An Y–Cu defect pair ($\mathrm{Y_{Hf}}$–$\mathrm{Cu_{i}}$) in monoclinic hafnium oxide (P2$_1$/c) (minimum-energy configuration at every charge state) was studied in DFT (r2SCAN) (remark: not checked against measurements), where its relaxation volume (charge +1, Fermi level at the valence band top) equals 13.8 Å³ and its relaxation volume (charge +1, Fermi level at the conduction band bottom) equals 14.6 Å³.

Within DD-r2SCAN, Ge on Cd's site in zinc-blende CdTe (F-43m) (in its lowest form at each charge) (remark: not checked against measurements) is found to have a relaxation volume (charge +2, Fermi level at the valence band top) of 4.8 Å³, a relaxation volume (charge +2, Fermi level at the conduction band bottom) of 31.6 Å³, a slope of the formation energy with tensile biaxial strain in the (001) plane (charge +2, Fermi level at the valence band top) of -8 meV/% and a slope of the formation energy with tensile strain under uniaxial stress along [110] (charge +2, Fermi level at the valence band top) of -4 meV/%.

Within DFT (r2SCAN), a Ga–S defect pair ($\mathrm{Ga_{Si}}$–$\mathrm{S_{Si}}$) in silicon-I (minimum-energy configuration at every charge state) is found to have a relaxation volume (charge +1, Fermi level at the valence band top) of 2.6 Å³, a relaxation volume (charge +1, Fermi level at the conduction band bottom) of -0.2 Å³, a slope of the formation energy with tensile biaxial strain in the (001) plane (charge +1, Fermi level at the valence band top) of -20 meV/%, a slope of the formation energy with tensile strain under uniaxial stress along [110] (charge +1, Fermi level at the valence band top, minimum over orientations) of -12 meV/% and a slope of the formation energy with tensile strain under uniaxial stress along [110] (charge +1, Fermi level at the valence band top, maximum over orientations) of -7 meV/%.

A B–F defect pair ($\mathrm{B_{Si}}$–$\mathrm{F_{O}}$) in zircon-type hafnium silicate (minimum-energy configuration at every charge state) was studied in DD-r2SCAN (remark: not checked against measurements), where its relaxation volume (charge +1, Fermi level at the valence band top) equals -1.9 Å³ and its relaxation volume (charge +1, Fermi level at the conduction band bottom) equals 2.0 Å³.